Sc2Fe5C4 [Fmmm]; r²SCAN; intensity reflection coefficient at 450 nm: 49 %; intensity reflection coefficient at 550 nm: 50 %; intensity reflection coefficient at 633 nm: 52 %; intensity reflection coefficient at 650 nm: 52 %
RhNiSc$_{2}$ [Fm-3m]; r²SCAN; intensity reflection coefficient at 450 nm: 31 %; intensity reflection coefficient at 550 nm: 33 %; intensity reflection coefficient at 633 nm: 49 %; intensity reflection coefficient at 650 nm: 51 %
Sc5Rh4Sn [P4/mmm]; r²SCAN; intensity reflection coefficient at 450 nm: 38 %; intensity reflection coefficient at 550 nm: 48 %; intensity reflection coefficient at 633 nm: 55 %; intensity reflection coefficient at 650 nm: 56 %
AuCaSi$_{2}$ [P2$_{1}$/m]; r²SCAN; intensity reflection coefficient at 450 nm: 50 %; intensity reflection coefficient at 550 nm: 49 %; intensity reflection coefficient at 633 nm: 48 %; intensity reflection coefficient at 650 nm: 48 %
Pt$_{4}$HfLa$_{2}$Ge$_{3}$ [P-4m2]; r²SCAN; intensity reflection coefficient at 450 nm: 42 %; intensity reflection coefficient at 550 nm: 41 %; intensity reflection coefficient at 633 nm: 46 %; intensity reflection coefficient at 650 nm: 46 %
CuPd$_{6}$Hf [P4/mmm]; r²SCAN; intensity reflection coefficient at 450 nm: 59 %; intensity reflection coefficient at 550 nm: 55 %; intensity reflection coefficient at 633 nm: 48 %; intensity reflection coefficient at 650 nm: 48 %
SnFe$_{3}$Zr$_{2}$ [P6$_{3}$/mmc]; r²SCAN; intensity reflection coefficient at 450 nm: 51 %; intensity reflection coefficient at 550 nm: 53 %; intensity reflection coefficient at 633 nm: 58 %; intensity reflection coefficient at 650 nm: 59 %
Al$_{2}$InY$_{6}$ [Immm]; r²SCAN; intensity reflection coefficient at 450 nm: 45 %; intensity reflection coefficient at 550 nm: 50 %; intensity reflection coefficient at 633 nm: 56 %; intensity reflection coefficient at 650 nm: 56 %
AlGa$_{4}$Zn$_{3}$La$_{2}$ [P-4m2]; r²SCAN; intensity reflection coefficient at 450 nm: 57 %; intensity reflection coefficient at 550 nm: 58 %; intensity reflection coefficient at 633 nm: 57 %; intensity reflection coefficient at 650 nm: 57 %
BiZnAu$_{4}$La$_{2}$ [P-3m1]; r²SCAN; intensity reflection coefficient at 450 nm: 47 %; intensity reflection coefficient at 550 nm: 56 %; intensity reflection coefficient at 633 nm: 52 %; intensity reflection coefficient at 650 nm: 52 %
Zn$_{8}$Ni$_{4}$Y [I4/mmm]; r²SCAN; intensity reflection coefficient at 450 nm: 55 %; intensity reflection coefficient at 550 nm: 57 %; intensity reflection coefficient at 633 nm: 55 %; intensity reflection coefficient at 650 nm: 55 %
Rh$_{4}$Hf$_{3}$Si$_{4}$ [Immm]; r²SCAN; intensity reflection coefficient at 450 nm: 51 %; intensity reflection coefficient at 550 nm: 49 %; intensity reflection coefficient at 633 nm: 51 %; intensity reflection coefficient at 650 nm: 51 %